DFT results

ordered RuGe<sub>0.25</sub>Si<sub>0.75</sub> (R3, #146), [0001] axis strained uniaxially by +3%; GGA-PBEsol; volume 13.4 Å³ per atom
Ni3 Ru1 Si4 (Pm, #6), +0.5% isotropic strain within the (001) plane; CHGNet 0.3.0 (machine-learned potential); volume 12.6 Å³ per atom